DFT results

cubic BAs, Mn substituting for B (Mn_B) | HSE06 hybrid DFT | shortest Mn–As separation, defect charge +1 2.31 Å | displacement of Mn from the lattice site in charge state +1 0.04 Å | shortest Mn–As separation, defect charge 0 2.31 Å | displacement of Mn from the lattice site in charge state 0 0.02 Å | shortest Mn–As separation, defect charge -1 2.29 Å | displacement of Mn from the lattice site in charge state -1 0.05 Å